DFT results

Compound & Space group & Case & Theory & Remark & Largest atomic spin magnetic moment [Bohr magnetons] \\
\hline
orthorhombic ordered Ge$_{0.5}$Si$_{0.5}$O$_{2}$ & Cmmm & O-site N (NO) (next to 1 Ge and 2 Si), 6.25% N-doped, +1% (001) epitaxial strain ({001} in tetragonal indexing) & PBEsol & doubtful & 0.294 \\
defect chalcopyrite Al$_{2}$CdTe$_{4}$ & - & neutral Te on the Al site (TeAl) (site 1 of 2), 35-atom supercell & PBE & - & 0.219 \\
trigonal ordered ZnS$_{0.5}$Se$_{0.5}$ & P3m1 & Zn-site Al (AlZn) (next to 1 S and 3 Se), on 1 of 18 sublattice sites & HSE06 & - & 0.032 \\
monoclinic FeMnNa$_{4}$Cl$_{8}$ & P2/m & - & optB86b-vdW+U & - & 4.611 \\
orthorhombic copper iron tin sulphide & Fmm2 & - & PBE & - & 3.168 \\
cubic SnRuBa$_{2}$O$_{6}$ & Fm$\bar{3}$m & - & PBE & - & 1.482 \\
rhombohedral InCo$_{4}$Fe$_{2}$Sb & R$\bar{3}$m & - & r2SCAN & - & 3.195 \\
cubic RuTiBa$_{2}$O$_{6}$ & Fm$\bar{3}$m & - & HSE06+D3(BJ) & - & 1.153 \\
trigonal cobaltous chloride & P$\bar{3}$m1 & 2D form, layer count 3 & revPBE & - & 2.465 \\
orthorhombic ordered Cs$_{0.5}$Rb$_{0.5}$Cl$_{0.75}$Br$_{0.25}$ & Pmm2 & Cl-site Te (TeCl) (next to 4 Br, 2 Cl, 4 Cs and 4 Rb), 8.33% Te-doped, +0.8% (100) epitaxial strain ({110} in tetragonal indexing) & PBE & doubtful & 0.668 \\
rhombohedral CrCsS$_{2}$ & R$\bar{3}$m & - & PBEsol & - & 2.731 \\
CaMnO3 & Pnma & (100) surface, 10.6 Å film & LDA & not the ground state & 2.600 \\
double perovskite OsLiBa$_{2}$O$_{6}$ & - & - & PBE & - & 0.236 \\
rhombohedral Bi$_{2}$MnTe$_{4}$ & R$\bar{3}$m & 2D form, layer count 2 & PBE+U & - & 4.496 \\
tetragonal perovskite barium metatitanate & - & neutral O-site vacancy (VO) (next to 2 Ti), 30-atom supercell & rSCAN & - & 0.335 \\
tetragonal FeTl$_{2}$GeTe$_{4}$(100) surface & I$\bar{4}$2m & 12.3 Å slab & PBE & - & 3.106 \\